According to r²SCAN+rVV10, CuNiFeTe3 [P21/m] has a sizes of spin moments (with spin-orbit coupling, Ni) of 0.25 μB and a sizes of spin moments (with spin-orbit coupling, Fe) of 3.22 μB.
According to r²SCAN+U, NaCaUBr6 [P-31c] has a sizes of spin moments (with spin-orbit coupling, U) of 2.68 μB and a net spin moment (with spin-orbit coupling) of 2.90 μB per formula unit.
At the r2SCAN level, NbCo₂Ir [#123] shows a sizes of spin moments (with spin-orbit coupling, Nb) of 0.29 μB, a sizes of spin moments (with spin-orbit coupling, Co) of 1.07 μB and a net spin moment (with spin-orbit coupling) of 1.61 μB per formula unit.
According to r2SCAN, Li₂Pb₃NpS₆ [#12] has a sizes of spin moments (with spin-orbit coupling, Np) of 2.80 μB.
At the r2SCAN level, Mg₂NiPt [#225] shows a sizes of spin moments (with spin-orbit coupling, Ni) of 0.51 μB.
At the r2SCAN level, Sc4NiRh2Pt [R-3m] shows a sizes of spin moments (with spin-orbit coupling, Ni) of 0.46 μB.
At the r2SCAN level, quaternary Heusler MnCoRhSn [#216] shows a sizes of spin moments (with spin-orbit coupling, Mn) of 3.72 μB, a sizes of spin moments (with spin-orbit coupling, Co) of 1.40 μB, a sizes of spin moments (with spin-orbit coupling, Rh) of 0.28 μB and a net spin moment (with spin-orbit coupling) of 5.16 μB per formula unit.
At the r²SCAN+rVV10 level, TlRuCl₆ [#166] shows a sizes of spin moments (with spin-orbit coupling, Ru) of 1.69 μB.
At the r²SCAN+rVV10 level, AuSe₆Br₂ [#2] shows a sizes of spin moments (with spin-orbit coupling, Au) of 0.28 μB.
According to r2SCAN, Ca₂HfRuO₆ [#14] has a sizes of spin moments (with spin-orbit coupling, Ru) of 1.15 μB and a net spin moment (with spin-orbit coupling) of 1.99 μB per formula unit.
At the r²SCAN+U level, NaNpWO₄(SO₄) [#5] shows a sizes of spin moments (with spin-orbit coupling, Np) of 3.36 μB and a net spin moment (with spin-orbit coupling) of 3.88 μB per formula unit.
At the r2SCAN level, BaRhNp2S4 [Cmcm] shows a sizes of spin moments (with spin-orbit coupling, Np) of 3.38 μB.
According to r2SCAN, Ce₃CBi [#221] has a sizes of spin moments (with spin-orbit coupling, Ce) of 0.78 μB and a net spin moment (with spin-orbit coupling) of 2.70 μB per formula unit.
At the r2SCAN level, Fe2Pd3Pt [Cmmm] shows a sizes of spin moments (with spin-orbit coupling, Fe) of 3.41 μB, a sizes of spin moments (with spin-orbit coupling, Pd) of 0.35 μB, a sizes of spin moments (with spin-orbit coupling, Pt) of 0.36 μB and a net spin moment (with spin-orbit coupling) of 7.95 μB per formula unit.
According to r²SCAN+rVV10, Na₃Cd₂NpSe₆ [#12] has a sizes of spin moments (with spin-orbit coupling, Np) of 2.43 μB.
According to r2SCAN, Na₂LaPuS₄ [#10] has a sizes of spin moments (with spin-orbit coupling, Pu) of 4.56 μB and a net spin moment (with spin-orbit coupling) of 4.84 μB per formula unit.